| Compound | Space group | Theory | Average spin moment per Eu atom including induced moments [Bohr magnetons] |
|---|---|---|---|
| EuSbO2Cl | Cmcm | r2SCAN+U | 6.99 |